DFT results

Pb₈Ti₁₅TcO₃₉N (Pm) was studied in r2SCANh, where its volume equals 13.2 Å³/atom.
EuCu18In9Ga7HfO36 (P3m1) was studied in r²SCAN, where its bulk modulus equals 142 GPa.
Co₂₄TaSe₅₀ (C2/m) was studied in r2SCAN+rVV10, where its shear modulus equals 25 GPa and its Young's modulus equals 65 GPa.
BaPtIn2 (Cmcm) was studied in r²SCAN, where its bulk modulus equals 51 GPa.
Within r²SCAN, Ba₂Y₂Ni₄Ir₃H₂ (C2/m) is found to have a volume of 21.1 Å³/atom.
Y₈HfN₈F₂ (R-3m) was studied in r2SCAN+rVV10, where its mean surface energy of the equilibrium shape equals 0.64 J/m², its share of the equilibrium shape on its main form of face equals 67 %, its flatness of the equilibrium shape equals 4.95, its elongation of the equilibrium shape equals 1 and its formation energy of a 5 nm particle equals -2.229 eV per atom.
Within GGA-PBEsol, hR24-tungsten triboride is found to have a formation energy of -0.33 eV/atom.
IrOsSbTeS2 (Pca21) was studied in HSE, where its calculated band gap equals 1.15 eV.
Within HSE, Na₃NiHfV₃O₁₂ (Ia-3) is found to have a calculated least direct gap of 4.36 eV.
Within r²SCAN, GeSi₇C₈ (R3m) is found to have a density of 3.56 g/cm³, an energy above competing phases of 132 meV/atom and a cohesive energy of 6.22 eV/atom.
Mg₇Fe₂O₉ (Fm-3m) (temperature: 1600) was studied in PET-OMat, by classical dynamics at 300 K, where its linear thermal expansion at 300 K in dynamics under a universal potential equals 16.6 10⁻⁶/K.
Within HSE06+D3, AgCuBeSiTe₄ (Pc) is found to have a magnetic moment of 0.00 μB/atom.
Within r2SCAN+rVV10, CsIr₂B₂ (P4/mmm) is found to have a volume of 19.6 Å³/atom.
La₂Zn₂SbAsO₂ (P2/m) was studied in HSE, where its calculated band gap with spin-orbit coupling equals 1.12 eV and its energy above competing phases equals 62 meV/atom.
K₂Sr₈Te₉ (R-3m) was studied in vdW-DF-cx, where its volume equals 36.6 Å³/atom.
Within r²SCAN, the (111) Heusler Ni₂MnSn surface (Fm-3m) is found to have a surface energy of 1.67 J/m2.
Within HSE, Ge₂(CN₂)N₂ (Pbca) is found to have a calculated band gap of 4.75 eV.
Within r²SCAN, the (0001) NaY₂S₃ surface (P-3m1) is found to have a work function of 1.08 eV.
the (10-13) ScAg₃Hg₂ surface (P-62m) was studied in r²SCAN, where its surface energy equals 0.97 J/m2.
Within r²SCAN, a neutral missing lead atom in KPb₂BiSe₂S₂ (R-3m) (lead-rich environment) is found to have a formation energy of 3.19 eV.
NaLi₂Ti₄Nb₄Ga₉ (P4/nmm) was studied in r2SCAN+rVV10, where its density equals 5.93 g/cm³, its energy above competing phases equals 80 meV/atom, its cohesive energy equals 4.29 eV/atom and its states at Fermi level equals 0.43 per eV per atom.
Within r²SCAN, the (11-22) surface of LiSrAl2N3 (P63/mmc) (remark: may be polar) is found to have a surface energy of 0.75 J/m2.
Tl₂WO₆ (P321) was studied in HSE, where its volume equals 13.2 Å³/atom.
Within r²SCAN, the (10-14) surface of La2CuTe (R-3m) is found to have a work function of 3.02 eV.
The (11-24) surface of Ni2Sn (P63/mmc) (no spin) was studied in GGA-PBEsol, where its work function equals 4.51 eV.
Within r2SCAN+U, Ga₃CrO₆ (Amm2) is found to have a calculated least direct gap of 2.76 eV.
A chlorine-on-oxygen substitution in Sr₂Bi₂W₃SiO₁₆ (P-4) was studied in the study of a defect (r2SCAN+rVV10, against HSE06's band edges, with one trapped carrier's self-interaction removed), where its defect's formation energy in mid-gap, under the growth that favours it equals 0.66 eV.
Sr₄La₂Bi₂Mg₃NiTa₄O₂₄ (P-1) was studied in r2SCAN, with HSE06's ε∞, where its static dielectric constant equals 37.0.
Be₂GeO₄ (P-1) was studied in r²SCAN, where its shear modulus equals 85 GPa and its Young's modulus equals 219 GPa.
Within r²SCAN, CaAlSiBO₆ (C2) is found to have a magnetic moment of 0.00 μB/atom.
Within HSE, Na₇TlCl₈ (P4/mmm) is found to have a calculated band gap with spin-orbit coupling of 3.76 eV.
Os₂Ir₃Pd₂ (R-3m) (NM calculation) was studied in r²SCAN, where its density equals 19.35 g/cm³, its cohesive energy equals 6.44 eV/atom and its states at Fermi level equals 1.079 per eV per atom.